Calculated properties

TiBiSc2O6 (space group R3) / CHGNet 0.3.0 (machine-learned potential) / lowest optical phonon frequency at Γ (imaginary shown as negative) 92.77 cm^-1
MgSn3O4 (space group Cm) / PBE+D3(BJ) / lowest optical phonon frequency at Γ (imaginary shown as negative) 30.05 cm^-1
BST50 (space group R3m), (0001) biaxial strain, ε∥ = +2%, ε⊥ = 0 / DFT-PBEsol / lowest optical phonon frequency at Γ (imaginary shown as negative) 78.61 cm^-1 / mean high-frequency relative permittivity 5.878 / directionally averaged long-wavelength refractive index 2.424 / linear birefringence (e-ray index minus o-ray index) -0.111; vs experimental value: Ba0.5Sr0.5TiO3 (alloy, Pm-3m): electronic permittivity 5.37 (298 K, square of refractive index, film deposited at 0% OMR, refractive index squared), refractive index 2.45 (film, at 470 nm, 298 K)
AgAl (space group P2_13) / EAM (force field) / lowest optical phonon frequency at Γ (imaginary shown as negative) 38.32 cm^-1
Li2NbBiO6 (space group R-3), -1% (11-20) biaxial strain / PET-MAD-S 1.6 (machine-learned potential) / lowest optical phonon frequency at Γ (imaginary shown as negative) 66.04 cm^-1
tantala (space group Cmmm) / DFT-PBE / lowest optical phonon frequency at Γ (imaginary shown as negative) -36.67 cm^-1
W3Nb (space group Pm-3m) / PET-OMAD-S (machine-learned potential) / lowest optical phonon frequency at Γ (imaginary shown as negative) 80.55 cm^-1
sphalerite (zinc sulphide), +1.5% (001) biaxial strain / PET-OMat-S (machine-learned potential) / lowest optical phonon frequency at Γ (imaginary shown as negative) 252.4 cm^-1